When orthorhombic CaMg₃O₄ [Cmmm, orthorhombic] is calculated with r²SCAN, the mean Ca on-site force constant is 241 N/m, the mean Mg on-site force constant is 153 N/m and the mean O on-site force constant is 172 N/m.
We ran r²SCAN on orthorhombic ScCoB₄ [Pbam, orthorhombic] and found that its mean Sc on-site force constant is 174 N/m, its mean Co on-site force constant is 249 N/m and its mean B on-site force constant is 283 N/m.
We ran r²SCAN+U on Ac2NiO4 [I4/mmm] and found that its mean Ni on-site force constant is 255 N/m, its mean Ac on-site force constant is 175 N/m and its mean O on-site force constant is 129 N/m.
When tetragonal CaMg₆NiO₈ [P4/mmm, tetragonal] is calculated with r²SCAN+U, the mean Ca on-site force constant is 300 N/m, the mean Mg on-site force constant is 164 N/m, the mean Ni on-site force constant is 164 N/m and the mean O on-site force constant is 181 N/m.
We ran r²SCAN+rVV10 on monoclinic ZrS₃ [P2₁/m, monoclinic] and found that its mean Zr on-site force constant is 238 N/m and its mean S on-site force constant is 153 N/m.
We ran r²SCAN on monoclinic Cu₂In₂SiS₆ [Cc, monoclinic] and found that its mean Cu on-site force constant is 36 N/m, its mean In on-site force constant is 140 N/m, its mean Si on-site force constant is 335 N/m and its mean S on-site force constant is 149 N/m.
When rhombohedral CaLaAsTe [R3m, rhombohedral] is calculated with r²SCAN+rVV10, the mean Ca on-site force constant is 65 N/m, the mean La on-site force constant is 109 N/m, the mean As on-site force constant is 94 N/m and the mean Te on-site force constant is 75 N/m.
When rhombohedral CrV₂MoO₆ [R3, rhombohedral] is calculated with r²SCAN+U, the mean Cr on-site force constant is 334 N/m, the mean V on-site force constant is 277 N/m, the mean Mo on-site force constant is 356 N/m and the mean O on-site force constant is 215 N/m.
We ran r²SCAN+rVV10 on orthorhombic Rb₂AgTaS₄ [Fddd, orthorhombic] and found that its mean Rb on-site force constant is 26 N/m, its mean Ag on-site force constant is 67 N/m, its mean Ta on-site force constant is 446 N/m and its mean S on-site force constant is 135 N/m.
We ran r²SCAN+rVV10 on rhombohedral InSbSe₂ [R3̄m, rhombohedral] and found that its mean In on-site force constant is 34 N/m, its mean Sb on-site force constant is 53 N/m and its mean Se on-site force constant is 50 N/m.
When double perovskite Sr₂SmNbO₆ is calculated with r²SCAN, the mean Sr on-site force constant is 107 N/m, the mean Sm on-site force constant is 241 N/m, the mean Nb on-site force constant is 419 N/m and the mean O on-site force constant is 162 N/m.
We ran r²SCAN+U on monoclinic Ni₂Te₃O₈ [C2/c, monoclinic] and found that its mean Ni on-site force constant is 187 N/m, its mean Te on-site force constant is 424 N/m and its mean O on-site force constant is 211 N/m.
When B1 NaCl is calculated with r²SCAN, the mean Na on-site force constant is 36 N/m and the mean Cl on-site force constant is 45 N/m.
We ran r²SCAN on monoclinic LaSc₃S₆ [P2₁/m, monoclinic] and found that its mean La on-site force constant is 134 N/m, its mean Sc on-site force constant is 121 N/m and its mean S on-site force constant is 112 N/m.
We ran r²SCAN+U+rVV10 on orthorhombic TiOCl [Pmmn, orthorhombic] and found that its mean Ti on-site force constant is 249 N/m, its mean O on-site force constant is 204 N/m and its mean Cl on-site force constant is 96 N/m.
We ran r²SCAN+rVV10 on FeSb2Se4 [C2/m] and found that its mean Fe on-site force constant is 70 N/m, its mean Sb on-site force constant is 96 N/m and its mean Se on-site force constant is 87 N/m.